triclinic ordered Zn$_2$Ga$_{0.5}$Al$_{2.5}$Se$_6$ (P1, No. 1) by DFT (r2SCAN) => ρ$_{calc}$ 4.27 g/cm3, E$_{compound}$ − E$_{competing}$ phases 35 meV/atom, energy of cohesion 3.49 eV atom⁻¹
tetragonal ScTiRh$_2$SbTe (P$\bar{4}$m2, No. 115) by DFT (r2SCAN) => ρ$_{calc}$ 7.67 g/cm3, E$_{compound}$ − E$_{competing}$ phases 17 meV/atom, energy of cohesion 5.12 eV atom⁻¹
Ni2Pd4Pt3 (I4mm) by DFT (r2SCAN) => ρ$_{calc}$ 14.68 g/cm3, E$_{compound}$ − E$_{competing}$ phases 1 meV/atom, energy of cohesion 4.83 eV atom⁻¹, total density of states (TDOS) at E$_F$ 0.76 per eV per atom
ThTe2 (P-62m) by r2SCAN+rVV10 => ρ$_{calc}$ 8.62 g/cm3, E$_{compound}$ − E$_{competing}$ phases -44 meV/atom, energy of cohesion 5.21 eV atom⁻¹, total density of states (TDOS) at E$_F$ 0.05 per eV per atom
monoclinic KCu$_7$W$_8$O$_{32}$ (C2, No. 5) by r2SCAN+U => ρ$_{calc}$ 7.59 g/cm3, E$_{compound}$ − E$_{competing}$ phases 57 meV/atom
tetragonal Ba$_4$LaBiSe$_4$ (I4/m, No. 87) by DFT (r2SCAN) => ρ$_{calc}$ 5.46 g/cm3, E$_{compound}$ − E$_{competing}$ phases 49 meV/atom, energy of cohesion 4.57 eV atom⁻¹
monoclinic OsSbTe (P2$_1$/c, No. 14) by r2SCAN+rVV10 => ρ$_{calc}$ 10.88 g/cm3, E$_{compound}$ − E$_{competing}$ phases -15 meV/atom, energy of cohesion 4.77 eV atom⁻¹; vs experiment: density = 10.96 g/cm³ (arsenopyrite type, 298 K, X-ray density)
MnFe3CoAs4 (Cm) by DFT (r2SCAN) => ρ$_{calc}$ 6.91 g/cm3, E$_{compound}$ − E$_{competing}$ phases 119 meV/atom, energy of cohesion 3.83 eV atom⁻¹, total density of states (TDOS) at E$_F$ 0.39 per eV per atom
HfSn2O4 (P42/mbc) by DFT (r2SCAN) => ρ$_{calc}$ 6.61 g/cm3, E$_{compound}$ − E$_{competing}$ phases 74 meV/atom, energy of cohesion 5.81 eV atom⁻¹
trigonal CaW$_4$Ru$_{45}$Os$_6$ (P3m1, No. 156) by DFT (r2SCAN) => ρ$_{calc}$ 13.85 g/cm3, E$_{compound}$ − E$_{competing}$ phases 40 meV/atom, energy of cohesion 6.52 eV atom⁻¹, total density of states (TDOS) at E$_F$ 0.73 per eV per atom
triclinic Ti$_5$AlGeSi$_8$ (P$\bar{1}$, No. 2) by DFT (r2SCAN) => ρ$_{calc}$ 4.34 g/cm3, E$_{compound}$ − E$_{competing}$ phases 72 meV/atom, energy of cohesion 5.03 eV atom⁻¹, total density of states (TDOS) at E$_F$ 0.42 per eV per atom
orthorhombic Zn$_2$Ta$_3$O$_5$N$_3$ (Cmc2$_1$, No. 36) by DFT-PBEsol => ρ$_{calc}$ 8.61 g/cm3, E$_{compound}$ − E$_{competing}$ phases 113 meV/atom